Simulation summary

HISS run on BaPtGaSn2 (I4mm) finished: V/N = 24.9 Å^3/atom